According to revPBE, a (11-20) slab of tantalum(III) nitride (TaN) (thickness ≈ 7 Å, W substituted for the outermost Ta) has a work function of 4.62 eV.
When CoSi2 (Fm-3m) is measured, the work function is 4.4 eV (approximate mid-value of reported values). According to PBE, the (110) facet of fluorite-type cobalt disilicide (9.5 Å thin film) has a work function of 4.89 eV.
At the PBEsol level, a sheet of W2MoReSe8 shows a work function of 3.73 eV.
According to PBE+D3(BJ), a 2D sheet of WSSe (R3m, #160) (4 layers thick) (remark: doubtful) has a work function of 5.58 eV.
According to PBE, the (100) facet of Al₂Cu (C2/m, #12) (6.7 Å thin film) has a work function of 4.21 eV.
According to BLYP, the (010) facet of GeSiP₂ (Cm, #8) (5.2 Å thin film) has a work function of 4.76 eV.
Experimentally, Pd (Fm-3m) has a work function of 4.99 eV (Richardson value, thermionic emission). At the PBE level, the (001) surface of Pd (Fm-3m) (13.8 Å film) shows a work function of 5.11 eV.
According to PBE, the (100) facet of HfNi₂Si₂ (I4/mmm, #139) (3.7 Å thin film) has a work function of 4.54 eV.